{"formula": "a-Si3N4 with 4.3 NH2/nm² and 4.3 NH/nm²", "case": "Al atom (bonded to 3 C, and to N of the surface) of intact adsorbed AlEt3, θ = 0.86 nm⁻²", "xc": "PBEsol ΔSCF on r²SCAN+rVV10 geometries", "remark": "not checked against measurements; one small patch, and a learned potential made the glass; the surface is metastable, as it has a lower form", "Al 2p3/2 BE shift vs. Al bonded to 3 C in AlEt3(g) [eV]": -3.22}